formula & symmetry & system & theory & remark & result & experiment \\
\hline
Ti3InN & Pm-3m & +4.5% uniaxial strain along [001] & MACE-MPA-0 (machine-learned potential) & - & lowest zone-centre optic mode frequency (negative when imaginary) 116.5 cm⁻¹ & - \\
Sr$_{4}$PBiO & I4mm & - & LDA & doubtful: it includes the strain energy of another functional's geometry & E$_{form}$ -1.67 eV per atom & - \\
hcp Au & P63/mmc & - & vdW-DF3-opt2 & doubtful & ΔE vs. FCC 2.52 meV/atom & - \\
ordered Hf$_{0.75}$Zr$_{0.25}$GeSb & I4mm & - & LDA & - & average volume per atom 20.0 Å³/atom & - \\
K$_{3}$P & P6$_{3}$/mmc & under biaxial strain of +3.6% in the (0001) plane, other dimensions fixed & HSE & - & calculated minimum vertical band gap 0.708 eV & - \\
Cd2Zn6S5Se3 & P3m1 & - & r²SCAN & - & average volume per atom 22.1 Å³/atom & - \\
Rh$_{5}$Ru & P4/mmm & - & r²SCAN & - & bulk resistivity × MFP, c direction 5.841 10⁻¹⁶ Ω m² & - \\
CoBi$_{2}$O$_{6}$ & P$\bar{3}$1m & - & HSE & doubtful & calculated energy gap 1.03 eV & - \\
ordered YInSe$_{2.5}$S$_{0.5}$ & Cm & - & rVV10 & - & electron band mass 0.16 m₀ & - \\
ZrTaC2 & P4mm & - & r²SCAN & - & basal-plane ρ$_{e}$-ph at 300 K 35.87 μΩ cm; phonon-limited resistivity along the c axis at 300 K 20.75 μΩ cm; total EPC strength λ 0.837; mean free path of electrons at 300 K 4.601 nm & - \\
GaAl$_{2}$P$_{3}$ & P3m1 & uniaxially strained by +3% along [0001], zero transverse strain & GFN1-xTB (tight binding) & - & strain energy per atom 7.711 meV/atom; tension-positive uniaxial stress 3.737 GPa & - \\
SrZnOTe & P6$_{3}$mc & - & MS0 & - & calculated minimum vertical band gap 2.297 eV & - \\
ordered Mg$_{0.25}$Zn$_{0.5}$Cd$_{0.25}$S$_{0.5}$Se$_{0.5}$ & Pm & - & GGA-PBEsol & - & low-frequency dielectric constant 9.2 & - \\
theta-Al$_{2}$O$_{3}$ & - & uniaxially strained by -1.5% along [010], zero transverse strain & r²SCAN & - & ⟨d$_{NN}$⟩ 1.779 Å; shortest center-to-vertex distance in the Al coordination polyhedron 1.746 Å; longest Al–X distance (X = first-shell neighbor) 1.979 Å & - \\
MgGeSe2 & P-3m1 & - & vdW-DF-cx & - & lowest zone-centre optic mode frequency (negative when imaginary) 87.54 cm⁻¹ & - \\
Mg$_{2}$TaN$_{3}$ & C2/m & - & GGA-PBEsol & - & lowest zone-centre optic mode frequency (negative when imaginary) 51.78 cm⁻¹; average ε$_{∞}$ 8.258; directionally averaged long-wavelength refractive index 2.874 & - \\
IrNiCuAl3 & P4mm & - & LDA & - & electronic density of states near the Fermi level (within about 0.2 eV) 0.225 states/eV per atom & - \\
CuBiTiS$_{4}$ & Imma & lattice fixed to that of CuBiHfS$_{4}$ & r²SCAN & - & ⟨d$_{NN}$⟩ 2.458 Å; average distance from the Ti site to its 6 nearest neighbors 2.516 Å & - \\
ScZrV2As2 & I4mm & - & GGA-PBEsol & - & lowest zone-centre optic mode frequency (negative when imaginary) 136.2 cm⁻¹ & - \\
ScCoH$_{6}$ & R$\bar{3}$m & - & SevenNet-l3i5 (machine-learned potential) & - & E$_{form}$ -0.17 eV per atom & - \\
chalcopyrite CuAlTe$_{2}$ & - & under 0.5 GPa pressure & HSE & - & calculated minimum vertical band gap 2.271 eV & CuAlTe2 (I-42d) at ambient pressure: band gap 2.06 eV \\
Hf$_{5}$Pt$_{3}$ & P$\bar{4}$m2 & +2% [001] uniaxial strain & GGA-PBEsol & - & average volume per atom 18.4 Å³/atom & - \\
La$_{2}$SeF$_{2}$Cl$_{2}$ & R$\bar{3}$m & - & PET-MAD-S 1.6+D3(BJ) (machine-learned potential) & - & bulk modulus B 48 GPa & - \\
Au$_{2}$AgZn & P4/mmm & under 16 GPa pressure & PET-OMAD-S (machine-learned potential) & without LO-TO splitting & top zone-centre optical mode 226 cm⁻¹ & - \\
Na2ZrF6 & P-62m & - & BLYP & - & E$_{form}$ -3.45 eV per atom & - \\
ScZrP & P4/nmm & lattice fixed to that of ScTiP & GGA-PBEsol & - & calculated energy gap 0.00 eV & - \\
Li$_{6}$PO$_{5}$I & F$\bar{4}$3m & - & SOGGA & doubtful & harmonic average of the effective mass of holes over crystal directions 3.061 m₀ & - \\
TiPtNiZn & I$\bar{4}$m2 & -0.75% [100] uniaxial strain & r²SCAN & - & average volume per atom 13.5 Å³/atom & - \\
CdIr$_{2}$Sn$_{2}$ & P$\bar{3}$m1 & ε$_{biax}$ = +3% in the (0001) plane & SCAN & - & average volume per atom 19.6 Å³/atom & - \\
LaCoNiAs$_{2}$ & I$\bar{4}$m2 & -2% [001] uniaxial strain & HSE & - & electronic density of states near the Fermi level (within about 0.2 eV) 0.364 states/eV per atom; spin polarization near E$_{F}$ 1.25 %; maximum spin magnetic moment on a single atom 1.862 μ_B & - \\
ordered Sr$_{0.5}$Ba$_{0.5}$Al & Amm2 & - & HSE & - & lowest zone-centre optic mode frequency (negative when imaginary) 76.49 cm⁻¹ & - \\
La$_{4}$Sn$_{3}$PbO$_{4}$ & I4mm & - & BEEF-vdW & - & average volume per atom 24.3 Å³/atom & - \\